Computed values

A sheet of TiSnS4 (+2% biaxial strain in its plane) was studied in LDA (remark: doubtful: the gap is so narrow that the bands may be crossed or inverted), where its calculated band-gap energy equals 0.11 eV. Nb₂CN [Cmmm] (applied [010]–[001] shear of +1.5%) was studied in PET-MAD-S 1.6 (machine-learned potential), where its elastic strain energy equals -0.078 meV atom⁻¹ and its τ_shear equals 0.513 GPa. Within PET-OMAD-S (machine-learned potential), a sheet of ZrMoSe4 (+2% uniaxial strain in its plane, at right angles to a shortest lattice vector) is found to have an elastic strain energy of 2.586 meV atom⁻¹ and a uniaxial membrane stress (negative in compression) of 1.210 N/m. A two-dimensional (2D) nanosheet of Ti₂SSe₃ was studied in GGA-PBEsol (remark: doubtful: it includes the strain energy of another functional's geometry), where its ΔE_f equals -1.21 eV/atom.